With DFT-r2SCAN, we obtain for NbRuRhPd (space group Pmmm, no. 47) an average Bader volume of Nb of 12.2 Å^3, an average Bader volume of Ru of 15.6 Å^3, an average Bader volume of Rh of 15.6 Å^3 and an average Bader volume of Pd of 15.3 Å^3.
Calculations on Sr₂PtCu (space group P2₁/m, no. 11) with DFT-r2SCAN yield an average Bader volume of Sr of 21.5 Å^3, an average Bader volume of Pt of 37.5 Å^3 and an average Bader volume of Cu of 28.0 Å^3.
Calculations on Sc5CuZn4 (space group P4/mmm) with DFT-r2SCAN yield an average Bader volume of Sc of 12.1 Å^3, an average Bader volume of Cu of 23.3 Å^3 and an average Bader volume of Zn of 24.4 Å^3.
With r2SCAN+rVV10, we obtain for Tl₂HgGeSe₄ (space group I4̄2m, no. 121) an average Bader volume of Tl of 27.6 Å^3, an average Bader volume of Hg of 24.3 Å^3, an average Bader volume of Ge of 15.2 Å^3 and an average Bader volume of Se of 30.4 Å^3.
Calculations on CsK2UF8 (space group I4/mmm) with r2SCAN+U yield an average Bader volume of Cs of 34.5 Å^3, an average Bader volume of K of 19.6 Å^3, an average Bader volume of U of 14.5 Å^3 and an average Bader volume of F of 15.7 Å^3.
Calculations on KYHgSe₃ (space group Cmcm, no. 63) with r2SCAN+rVV10 yield an average Bader volume of K of 21.7 Å^3, an average Bader volume of Y of 15.2 Å^3, an average Bader volume of Hg of 24.0 Å^3 and an average Bader volume of Se of 35.7 Å^3.
With DFT-r2SCAN, we obtain for Pd7Bi2Te2 (space group C2/m) an average Bader volume of Pd of 18.1 Å^3, an average Bader volume of Bi of 22.6 Å^3 and an average Bader volume of Te of 23.1 Å^3.
Calculations on CaAgZnCl₅ (space group C2/c, no. 15) with r2SCAN+rVV10 yield an average Bader volume of Ag of 23.0 Å^3, an average Bader volume of Ca of 13.3 Å^3, an average Bader volume of Zn of 12.5 Å^3 and an average Bader volume of Cl of 31.4 Å^3.